* SrNiO₃ (P6₃mc, hexagonal), (101̄0) surface, 4.6 Å thick film: r2SCAN+rVV10 electron affinity 2.7 eV
* KIO₂F₂ (Pca2₁, orthorhombic), (100) surface, 4.1 Å thick film: PBEsol electron affinity 2.9 eV
* Sb₂S₃, neutral Sb-site vacancy (V_Sb) (3-fold site) in a sheet, 30 atoms/cell: r²SCAN (remark: doubtful) electron affinity 5.3 eV
* Pb₃Sn₂SeTe₄ (I4/mmm, tetragonal), (100) surface, 4.5 Å thick film: r²SCAN electron affinity 3.5 eV